DFT results

aqueous [CoF(H2O)5]²⁺, octahedral, singlet by B3LYP-D4/C-PCM with 12 explicit outer waters -> mean bond length from Co to F 1.859 Å, mean bond length from Co to water 1.917 Å, number of hydrogen bonds donated to the outer waters 9, number of hydrogen bonds accepted from the outer waters 3